DFT results

According to r2SCAN meta-GGA, InMg3Y2 (space group Fmmm) has a bulk modulus of 49 GPa.
At the r²SCAN+rVV10 level, C14H13Ag2NO5P2 (space group P-1) shows a bulk modulus of 14 GPa.